Calculated properties

## one Mo atom on free-standing monolayer 1H-MoSe2 with a vacancy of one Mo and three of its Se neighbours (cut from the upper face), at its adsorption site for approach from above, sheet supercell of 77 atoms
HSE06+rVV10 on r²SCAN+rVV10 geometries results
energy of the highest occupied state referenced to the atom-side vacuum level: -5.70 eV
LUMO energy referenced to vacuum at the atom-bearing face: -4.59 eV

## lone In adatom on a suspended 1H-MoS2 sheet, one layer thick, where the three S columns around one ring are vacant, as adsorbed, periodic sheet model with 75 atoms
HSE06+rVV10 on r²SCAN+rVV10 geometries results
energy of the highest occupied state referenced to the atom-side vacuum level: -5.75 eV
LUMO energy referenced to vacuum at the atom-bearing face: -5.06 eV

## free-standing monolayer h-BN with a four-atom hole (one N and its three neighbours), supercell containing 68 atoms, periodic in-plane
r²SCAN+rVV10 results
E_HOMO − E_vac: -5.93 eV
lowest unoccupied molecular orbital (LUMO) energy with respect to vacuum: -3.62 eV

## one Na atom on suspended single-layer 1H-WS2 with one O substituting for S on the upper side, at its adsorption site for approach from above, sheet supercell of 81 atoms
r²SCAN+rVV10 results
remark: the spin state depends on the k-mesh
energy of the highest occupied state referenced to the atom-side vacuum level: -3.47 eV
LUMO energy referenced to vacuum at the atom-bearing face: -3.40 eV

## one scandium atom on an unsupported, defect-free monolayer of 1T-PtSe2, as adsorbed, periodic sheet model with 48 atoms
HSE06+rVV10 on r²SCAN+rVV10 geometries results
energy of the highest occupied state referenced to the atom-side vacuum level: -5.30 eV
LUMO energy referenced to vacuum at the atom-bearing face: -4.39 eV

## single Al atom on freestanding pristine monolayer GaS, as adsorbed, periodic sheet model with 64 atoms
HSE06+rVV10 on r²SCAN+rVV10 geometries results
energy of the highest occupied state referenced to the atom-side vacuum level: -4.17 eV
LUMO energy referenced to vacuum at the atom-bearing face: -3.55 eV

## one Zr atom on free-standing pristine monolayer 1H-MoTe2, where it lands, in a periodic sheet of 63 atoms
HSE06+rVV10 on r²SCAN+rVV10 geometries results
energy of the highest occupied state referenced to the atom-side vacuum level: -3.90 eV
LUMO energy referenced to vacuum at the atom-bearing face: -3.30 eV

## single Pt atom on freestanding 1T-HfS2 monolayer with two S vacancies at nearest sites on opposite faces, as adsorbed, periodic sheet model with 46 atoms
r²SCAN+rVV10 results
energy of the highest occupied state referenced to the atom-side vacuum level: -4.98 eV
LUMO energy referenced to vacuum at the atom-bearing face: -4.84 eV

## isolated Ni atom on free-standing monolayer 1H-MoS2 with one Re-for-Mo substitution, as adsorbed, periodic sheet model with 81 atoms
HSE06+rVV10 on r²SCAN+rVV10 geometries results
remark: the spin state depends on the k-mesh
energy of the highest occupied state referenced to the atom-side vacuum level: -4.58 eV
LUMO energy referenced to vacuum at the atom-bearing face: -4.14 eV

## one Sb atom on free-standing monolayer h-BN with a single B vacancy, where it lands, in a periodic sheet of 71 atoms
r²SCAN+rVV10 results
energy of the highest occupied state referenced to the atom-side vacuum level: -5.83 eV
LUMO energy referenced to vacuum at the atom-bearing face: -1.43 eV

## single Co atom on freestanding 1T-HfSe2 monolayer with two Se vacancies at nearest sites on opposite faces, as adsorbed, periodic sheet model with 46 atoms
HSE06+rVV10 on r²SCAN+rVV10 geometries results
remark: the spin state depends on the k-mesh
energy of the highest occupied state referenced to the atom-side vacuum level: -5.06 eV
LUMO energy referenced to vacuum at the atom-bearing face: -4.72 eV

## lone Rh adatom on a suspended h-BN sheet, one layer thick, with a tetravacancy of one N and its three neighbours, its 6 edge atoms each saturated with one H, as adsorbed, periodic sheet model with 74 atoms
r²SCAN+rVV10 results
energy of the highest occupied state referenced to the atom-side vacuum level: -4.25 eV
LUMO energy referenced to vacuum at the atom-bearing face: -2.96 eV

## isolated Nb atom on substrate-free 1H-WS2 single layer with two side-by-side through-thickness S divacancies, as adsorbed, periodic sheet model with 77 atoms
HSE06+rVV10 on r²SCAN+rVV10 geometries results
energy of the highest occupied state referenced to the atom-side vacuum level: -5.20 eV
LUMO energy referenced to vacuum at the atom-bearing face: -4.39 eV

## free-standing pristine monolayer 1H-MoSe2
r²SCAN+rVV10 results
E_HOMO − E_vac: -5.58 eV
lowest unoccupied molecular orbital (LUMO) energy with respect to vacuum: -4.01 eV

## one Ta atom on free-standing monolayer 1H-MoS2 with two neighbouring S vacancies in the upper face, where it lands from above, in a periodic sheet of 79 atoms
r²SCAN+rVV10 results
energy of the highest occupied state referenced to the atom-side vacuum level: -5.23 eV
LUMO energy referenced to vacuum at the atom-bearing face: -4.64 eV

## one Mo atom on free-standing monolayer 1T-HfS2 with one S vacancy in the upper face, where it lands from above, in a periodic sheet of 47 atoms
HSE06+rVV10 on r²SCAN+rVV10 geometries results
energy of the highest occupied state referenced to the atom-side vacuum level: -5.74 eV
LUMO energy referenced to vacuum at the atom-bearing face: -4.51 eV

## one Au atom on free-standing monolayer 1H-MoS2 with one S vacancy in the upper face, at 6% biaxial tension, where it lands from above, in a periodic sheet of 80 atoms
r²SCAN+rVV10 results
energy of the highest occupied state referenced to the atom-side vacuum level: -5.59 eV
LUMO energy referenced to vacuum at the atom-bearing face: -5.25 eV

## single V adatom on free-standing monolayer h-BN with a six-atom ring vacancy, as adsorbed, periodic sheet model with 66 atoms
r²SCAN+rVV10 results
energy of the highest occupied state referenced to the atom-side vacuum level: -5.15 eV
LUMO energy referenced to vacuum at the atom-bearing face: -3.85 eV

## one nickel atom on an unsupported, defect-free monolayer of 1H-MoTe2, as adsorbed, periodic sheet model with 63 atoms
HSE06+rVV10 on r²SCAN+rVV10 geometries results
energy of the highest occupied state referenced to the atom-side vacuum level: -5.25 eV
LUMO energy referenced to vacuum at the atom-bearing face: -3.89 eV

## lone Ir adatom on a suspended 1H-MoS2 sheet, one layer thick, where the three S columns around one ring are vacant, as adsorbed, periodic sheet model with 75 atoms
r²SCAN+rVV10 results
energy of the highest occupied state referenced to the atom-side vacuum level: -5.54 eV
LUMO energy referenced to vacuum at the atom-bearing face: -5.20 eV

## single Ag atom on freestanding 1T-PtS2 monolayer with one S vacancy in the top S layer, at its adsorption site for approach from above, sheet supercell of 47 atoms
HSE06+rVV10 on r²SCAN+rVV10 geometries results
energy of the highest occupied state referenced to the atom-side vacuum level: -5.49 eV
LUMO energy referenced to vacuum at the atom-bearing face: -4.76 eV

## single Au atom on defective monolayer h-BN (free-standing, 4-atom vacancy: one N and its three first neighbours), as adsorbed, periodic sheet model with 68 atoms
HSE06+rVV10 on r²SCAN+rVV10 geometries results
energy of the highest occupied state referenced to the atom-side vacuum level: -6.60 eV
LUMO energy referenced to vacuum at the atom-bearing face: -4.89 eV

## single V atom on freestanding pristine hexagonal bilayer SiO2, as adsorbed, periodic sheet model with 84 atoms
HSE06+rVV10 on r²SCAN+rVV10 geometries results
energy of the highest occupied state referenced to the atom-side vacuum level: -3.67 eV
LUMO energy referenced to vacuum at the atom-bearing face: -2.56 eV

## one Ta atom on suspended single-layer 1H-WS2 with one O substituting for S on the upper side, at its adsorption site for approach from above, sheet supercell of 81 atoms
HSE06+rVV10 on r²SCAN+rVV10 geometries results
energy of the highest occupied state referenced to the atom-side vacuum level: -4.54 eV
LUMO energy referenced to vacuum at the atom-bearing face: -3.78 eV

## single Mo atom on freestanding 1T-HfSe2 monolayer with one Se vacancy in the top Se layer, at its adsorption site for approach from above, sheet supercell of 47 atoms
r²SCAN+rVV10 results
energy of the highest occupied state referenced to the atom-side vacuum level: -5.33 eV
LUMO energy referenced to vacuum at the atom-bearing face: -4.67 eV

## one Cs atom on free-standing monolayer 1H-WS2 with one S vacancy in the upper face, where it lands from above, in a periodic sheet of 80 atoms
r²SCAN+rVV10 results
energy of the highest occupied state referenced to the atom-side vacuum level: -4.02 eV
LUMO energy referenced to vacuum at the atom-bearing face: -3.44 eV

## one Bi atom on free-standing pristine monolayer 1T-HfSe2, where it lands, in a periodic sheet of 48 atoms
r²SCAN+rVV10 results
remark: the spin state depends on the k-mesh
energy of the highest occupied state referenced to the atom-side vacuum level: -4.57 eV
LUMO energy referenced to vacuum at the atom-bearing face: -4.43 eV

## Al/1H-WS2 free-standing monolayer with one S2 double vacancy, both S atoms of a column removed (one Al atom), as adsorbed, periodic sheet model with 79 atoms
HSE06+rVV10 on r²SCAN+rVV10 geometries results
energy of the highest occupied state referenced to the atom-side vacuum level: -5.67 eV
LUMO energy referenced to vacuum at the atom-bearing face: -4.48 eV

## one Hf atom on free-standing monolayer h-BN with a single B vacancy, where it lands, in a periodic sheet of 71 atoms
HSE06+rVV10 on r²SCAN+rVV10 geometries results
energy of the highest occupied state referenced to the atom-side vacuum level: -3.77 eV
LUMO energy referenced to vacuum at the atom-bearing face: -1.74 eV

## single Zn atom on freestanding pristine monolayer GaSe, as adsorbed, periodic sheet model with 64 atoms
r²SCAN+rVV10 results
energy of the highest occupied state referenced to the atom-side vacuum level: -5.80 eV
LUMO energy referenced to vacuum at the atom-bearing face: -3.49 eV

## one Ag atom adsorbed on 4% biaxially tensile-strained free-standing pristine monolayer 1H-MoS2, as adsorbed, periodic sheet model with 81 atoms
HSE06+rVV10 on r²SCAN+rVV10 geometries results
remark: the spin state depends on the k-mesh
energy of the highest occupied state referenced to the atom-side vacuum level: -4.89 eV
LUMO energy referenced to vacuum at the atom-bearing face: -4.55 eV

## one Sc atom on a free-standing GaS monolayer missing one S atom from its upper face, at its adsorption site for approach from above, sheet supercell of 63 atoms
r²SCAN+rVV10 results
energy of the highest occupied state referenced to the atom-side vacuum level: -4.77 eV
LUMO energy referenced to vacuum at the atom-bearing face: -3.84 eV